Simulation summary

According to r²SCAN, Zn2Cd2Se3Te (Cm) (-3% biaxial strain parallel to (001)) has a calculated lowest direct bandgap of 0.706 eV. At the MACE-MPA-0 (machine-learned potential) level, AlInSb2 (P-4m2) (-2.25% biaxial strain parallel to (001)) shows a strain-induced change in total energy of 5.904 meV per atom and an average of the two in-plane principal stresses (tension taken as positive) of -1.300 GPa. According to GGA-PBE, antiperovskite AlLa3C (+1.5% biaxial strain parallel to (001)) has an average DOS within approximately ±0.2 eV of the Fermi level of 0.777 states/eV per atom, a strain-induced change in total energy of 4.452 meV per atom and an average of the two in-plane principal stresses (tension taken as positive) of 1.703 GPa. According to rev-vdW-DF2, MoWS4 (P-6m2) ((0001) plane strained biaxially by +2%, remaining dimensions unchanged) has a calculated lowest direct bandgap of 1.333 eV. As measured, unstrained Mo0.5W0.5S2 (alloy, P63/mmc) has a smallest direct gap of 1.86 eV (300 K, A exciton transition energy, exciton binding not added). According to revPBE, yttrium niobate (P2_1/c) (-1.2% axial strain in the [001] direction) (remark: doubtful: the differences between the cells may be largely numerical noise or rounding) has a directionally averaged hole effective mass (harmonic mean) of 5.091 m_e. At the MACE-MPA-0 (machine-learned potential) level, SnGaMo3Zr3 (R3) (+0.75% axial strain in the [1-100] direction) shows a strain-induced change in total energy of 0.526 meV per atom and a uniaxial normal stress (compression negative) of 1.228 GPa. At the PET-OMat-S (machine-learned potential) level, RhMn3N (Pm-3m) shows a longitudinal wave speed cL in a polycrystal of 5.198 km s⁻¹, a transverse sound velocity vt of the polycrystalline aggregate of 2.500 km s⁻¹ and an elastic Debye temperature θD of 366.4 K. According to GGA-PBE, Sr2NiTeO6 (I4/m) (-1% uniaxial strain along [001]) (remark: not the ground state) has a largest atomic spin magnetic moment of 1.553 Bohr magnetons, a strain-induced change in total energy of 0.561 meV per atom and a uniaxial normal stress (compression negative) of -1.379 GPa. At the GGA-PBEsol level, RbPbI2Br (Pmmm) (at 2 GPa) shows a CBM effective mass of 0.22 m_e. According to GGA-PBE, molybdenum phosphide (P-6m2) has an E_f of -0.67 eV per atom. At the GGA-PBEsol level, GaIn2PSb2 (I-4m2) (+2% axial strain in the [001] direction) shows a strain-induced change in total energy of 1.875 meV per atom and a uniaxial normal stress (compression negative) of 1.046 GPa. At the GGA-PBEsol level, CuPt-ordered Ga2PAs ((11-20) plane strained biaxially by +1.5%, remaining dimensions unchanged) shows an average nearest-neighbour interatomic distance of 2.402 Å, a shortest bond length from As to its first coordination sphere of 2.439 Å and a distance from arsenic to the furthest atom in its first coordination sphere of 2.479 Å.